Calculated properties

According to r2SCAN-L, orthorhombic ordered Ta₀.₅Nb₀.₅W₃ [Cmmm, No. 65] has a density of states within about 0.2 eV of the Fermi level of 0.387 states/eV per atom.
At the r²SCAN level, V2S3 [R-3c] (at 4 GPa) shows a change in volume of -2.900 %.
According to PBEsol, rhombohedral YTiN₂ [R3̄m, No. 166] has a lowest optical phonon at the zone centre (negative if imaginary) of 174.5 cm⁻¹.
At the rVV10 level, W4SeTe7 [Cm] (-1.6% uniaxial strain along [001]) (remark: without LO-TO splitting) shows a highest zone-center phonon frequency of 248 cm-1.
At the LDA level, AlGaN2 [R3m] (+1.6% biaxial strain in the (0001) plane, other dimensions held) shows an energy relative to the unstrained cell of 8.188 meV/atom and a mean in-plane stress, positive in tension of 7.914 GPa.
According to HSE06, zircon-type BiVO₄ (+1.5% (001) biaxial strain) has a calculated smallest direct gap of 4.037 eV, an energy relative to the unstrained cell of 3.466 meV/atom and a mean in-plane stress, positive in tension of 2.493 GPa.
At the PBEsol level, rhombohedral Ca₂GaIO₆ [R3, No. 146] (remark: doubtful) shows a hole mass (harmonic mean over directions) of 3.240 m_e.
According to r²SCAN, Ba2AuCu2 [R-3m] has a volume of 32.9 Å³/atom.